Computed values

Na2TaBiS6 [R-3]; MACE-MPA-0 (machine-learned potential); mean atomic volume 23 Å^3/atom
Rb2CuBr7 [I4/mmm]; PET-MAD-S 1.6 (machine-learned potential); mean atomic volume 34 Å^3/atom